First-principles data

Compound & Symmetry & Method & Remark & Formation enthalpy [eV atom⁻¹] & measured \\
\hline
Ga2BAs3 & Imm2 & DFT-PBEsol & - & -0.12 & - \\
As2Ga2InN & No. 8 & DFT (r2SCAN) & - & -0.24 & - \\
AlAuTiZn & No. 47 & hybrid DFT (HSE06) & - & -0.38 & - \\
Al4Pd3Ru & No. 229 & RPA@r²SCAN & - & -0.86 & - \\
In4NP3 & No. 160 & DFT-PBEsol & - & -0.03 & - \\
Ag2AlTi & No. 225 & PET-OMAD-S (machine-learned potential) & - & -0.11 & - \\
CuInMg & No. 216 & DFT-PBEsol & - & -0.06 & - \\
Se2SnSr & No. 8 & RPA@r²SCAN & - & -1.39 & - \\
BaP & No. 12 & hybrid DFT (HSE06) & doubtful: it includes the strain energy of another functional's geometry & -1.09 & - \\
Cl4CsCu2Tl & No. 23 & DFT-PBEsol & - & -0.97 & - \\
Al5Rh4Ru & No. 83 & LAK & doubtful: it includes the strain energy of another functional's geometry & -1.10 & - \\
AuCu2In & No. 123 & DFT-PBEsol & - & -0.06 & - \\
AlPSiS & P3m1 & RPA@r²SCAN & - & -0.69 & - \\
BRu3Ti & No. 221 & DFT (r2SCAN) & - & -0.34 & - \\
LuO3Sb & No. 160 & GAM & doubtful: it includes the strain energy of another functional's geometry & -2.17 & - \\
NaRhSSe & R3m & DFT (LDA) & - & -0.78 & - \\
GaNaTe2 & No. 115 & hybrid DFT (HSE06) & - & -0.65 & - \\
AlPtZn2 & No. 123 & DFT (r2SCAN) & - & -0.47 & - \\
BaCO3 & C2/m & DFT (r2SCAN) & - & -2.44 & BaCO3 (Pnma): formation enthalpy = -1216 kJ/mol (298 K) \\
Au5Ni & No. 65 & DFT (r2SCAN) & - & 0.07 & - \\
ordered Hg0.6Zn0.4S0.2Te0.8 & No. 8 & PET-MAD-S 1.6 (machine-learned potential) & - & -0.37 & - \\
In3Mo2Sb & No. 42 & hybrid DFT (HSE06) & - & 0.12 & - \\
ordered Zn0.5Hg0.5C2N2Se1.5S0.5 & No. 1 & DFT-PBEsol & - & 0.22 & - \\
CdKSb & No. 129 & DFT-PBEsol & - & -0.39 & - \\
Mo8CrW & P-1 & optB88-vdW & doubtful: it includes the strain energy of another functional's geometry & 0.03 & - \\
LiScSeTe & No. 156 & DFT (r2SCAN) & - & -1.58 & - \\
Cu2GaTi & No. 225 & PBEsol+SOC & - & -0.27 & - \\
NbRhZr2 & No. 123 & hybrid DFT (HSE06) & doubtful: it includes the strain energy of another functional's geometry & -0.46 & - \\
ordered AgInTe0.5Se1.5 & No. 5 & LAK & doubtful: it includes the strain energy of another functional's geometry & -0.55 & - \\
MoPt2-type Pt2W & - & RPA@PBEsol & doubtful: it includes the strain energy of another functional's geometry & -0.37 & - \\
NaLiAgAs & F-43m & DFT (r2SCAN) & - & -0.44 & - \\
CdS7Zn6 & No. 160 & PET-OMat-S (machine-learned potential) & - & -0.78 & - \\